crystal & symmetry & system & theory & remark & surface formation energy [J/m²] \\
\hline
Hf2TaC2N & P3m1 & (11-20) surface, 8.0 Å film & optB88-vdW & doubtful: it includes the strain energy of another functional's geometry & 3.47 \\
Sc$_{2}$SbSe(11$\bar{2}$0) surface & P$\bar{6}$m2, No. 187 & slab thickness = 3.9 Å & mBEEF & doubtful: it includes the strain energy of another functional's geometry & 0.55 \\
CsMgTlCl$_{6}$(11$\bar{2}$0) surface & P312, No. 149 & slab thickness = 6.6 Å & PET-MAD-S 1.6+D3(BJ) (machine-learned potential) & - & 0.22 \\
Cd$_{5}$SSe$_{4}$(100) surface & I$\bar{4}$, No. 82 & slab thickness = 9.5 Å & PET-OMAD-S (machine-learned potential) & - & 0.62 \\
Y$_{3}$PSb$_{2}$(100) surface & I4/mmm, No. 139 & slab thickness = 8.4 Å & PBEsol & - & 1.17 \\
Cu2HfS3 & C2/m & (110) surface, 10.8 Å film & SOGGA & doubtful: it includes the strain energy of another functional's geometry & 0.67 \\
ScAlGe(100) surface & Cmcm, No. 63 & slab thickness = 5.9 Å & PET-OMat-S (machine-learned potential) & - & 1.17 \\
InAl$_{2}$AsSb$_{2}$(100) surface & Imm2, No. 44 & slab thickness = 10.8 Å & HSE06 & - & 0.59 \\
Hf$_{4}$SnGe(101) surface & P4/mcc, No. 124 & slab thickness = 4.2 Å & optPBE-vdW & doubtful: it includes the strain energy of another functional's geometry & 1.68 \\
Pb$_{4}$CdS$_{5}$(110) surface & I4, No. 79 & slab thickness = 12.9 Å & PBEsol & - & 0.32 \\
YAuIn(10$\bar{1}$0) surface & P$\bar{6}$2m, No. 189 & slab thickness = 6.6 Å & r2SCAN & - & 1.37 \\
Ga$_{3}$AlSeTe$_{5}$(010) surface & Cm, No. 8 & slab thickness = 4.1 Å & PBEsol & - & 0.28 \\
NiSeO$_{3}$(100) surface & Pnma, No. 62 & slab thickness = 11.7 Å & r2SCAN & not the ground state & 0.65 \\
Cs$_{2}$MgSnTe$_{4}$(100) surface & I$\bar{4}$2m, No. 121 & slab thickness = 9.0 Å & PBEsol & - & 0.18 \\
Y2InP & R-3m & (11-20) surface, 3.9 Å film & PBEsol & - & 1.23 \\
CsCaI$_{3}$(10$\bar{1}$0) surface & R$\bar{3}$c, No. 167 & slab thickness = 7.5 Å & PBEsol & - & 0.20 \\